Ga1 Ge2 Mg1 Y1 [P3m1, No. 156] by DFT (PBEsol) -> DOS near EF (about ±0.2 eV) 0.171 states/eV per atom, isotropic shear modulus μ (Hill approximation) 41.82 GPa, VRH Young's modulus 104.1 GPa, elastic stiffness constant C11 125.0 GPa, elastic stiffness constant C12 40.85 GPa, elastic stiffness constant C13 42.32 GPa
As1 Sr4 [Pm-3m, No. 221], using the Ba4As cell parameters by hybrid DFT (HSE06) (remark: doubtful: the average over energy may be far from the value at the Fermi level itself, and can even change the other way) -> DOS near EF (about ±0.2 eV) 1.100 states/eV per atom
Ba1 Rh2 Sn1 [R-3m, No. 166], -1.5% strain applied along the [0001] axis by DFT-LDA -> DOS near EF (about ±0.2 eV) 0.715 states/eV per atom, average band velocity magnitude at EF 4.319 10⁵ m/s
Heusler HfCo2Ga by DFT (PBEsol) -> DOS near EF (about ±0.2 eV) 0.435 states/eV per atom, average band velocity magnitude at EF 3.321 10⁵ m/s, spin polarization near EF 60.62 %, largest on-site spin moment 0.567 μ_B
Ag5 Pd1 [P-62m, No. 189], using the Ag5In cell parameters by hybrid DFT (HSE06) -> DOS near EF (about ±0.2 eV) 0.269 states/eV per atom
Hf3 S2 Se2 Te2 [P3m1, No. 156], (0001) in-plane biaxial strain of -1.5% by TM -> DOS near EF (about ±0.2 eV) 0.228 states/eV per atom
C2 Hf1 W2 [Immm, No. 71], using the TiW2C2 cell parameters by hybrid DFT (HSE06) -> DOS near EF (about ±0.2 eV) 0.311 states/eV per atom
Cu1 Sr2 Zn1 [Amm2, No. 38] by DFT (r2SCAN) -> DOS near EF (about ±0.2 eV) 0.619 states/eV per atom, average band velocity magnitude at EF 4.600 10⁵ m/s, direction-averaged Drude plasma frequency 4.006 eV, ⟨ρλ⟩ (orientational average) 19.32 10⁻¹⁶ Ω m²
Hf1 N4 Ti2 V1 [Cmmm, No. 65] by HISS (remark: doubtful: the k-mesh, or the interpolation on it, may be too coarse) -> DOS near EF (about ±0.2 eV) 0.324 states/eV per atom
ordered Hf0.5Ti0.5N [P-3m1, No. 164] by LAK -> DOS near EF (about ±0.2 eV) 0.324 states/eV per atom
Y2NiAg [Amm2], +6.75% shear strain between [001] and [100] by r²SCAN+rVV10 -> DOS near EF (about ±0.2 eV) 0.626 states/eV per atom, average band velocity magnitude at EF 4.118 10⁵ m/s, energy difference ΔE with respect to the unstrained lattice 8.373 meV atom⁻¹, shearing stress (τ) 1.843 GPa
ordered RuGa0.5Al0.5 [P4/mmm, No. 123] by SG4 -> DOS near EF (about ±0.2 eV) 0.817 states/eV per atom, average band velocity magnitude at EF 4.595 10⁵ m/s, isotropic shear modulus μ (Hill approximation) 112.9 GPa, VRH Young's modulus 290.5 GPa, elastic stiffness constant C11 339.6 GPa, elastic stiffness constant C12 170.1 GPa
Hf2Pd3Ag [P4mm], +1% uniaxial strain along [001] by BEEF-vdW -> DOS near EF (about ±0.2 eV) 0.392 states/eV per atom, energy difference ΔE with respect to the unstrained lattice 0.894 meV atom⁻¹, σ (uniaxial, tension positive) 1.516 GPa
Ta3W2Mo [P4/mmm] by hybrid DFT (HSE06) -> DOS near EF (about ±0.2 eV) 0.608 states/eV per atom
A15 Nb3Au by HISS -> DOS near EF (about ±0.2 eV) 1.132 states/eV per atom
Ag2 Cu3 Pt1 [P-3m1, No. 164], using the NiCu3Ag2 cell parameters by OFR2 -> DOS near EF (about ±0.2 eV) 0.314 states/eV per atom